DFT results

1. GdY3Sc4O12 (space group Pm): HSE06 calculated band gap 6.3 eV
2. Mg2Sc2MnS6, (110) thin film, thickness ≈ 10 Å, indices referred to the ordered cell, Te substituted for the outermost S: BLYP ionization energy 4.7 eV
3. Sc4Ga3Ge (space group Pmm2): HSEsol average DOS within approximately ±0.4 eV of the Fermi level 0.546 states/eV per atom
4. In3Ga4As2Sb5 (space group P1), neutral Sb vacancy defect (VSb) (site 3 of 5), relative to the pure elements, supercell of 28 atoms: PBEsol E_form 2.6 eV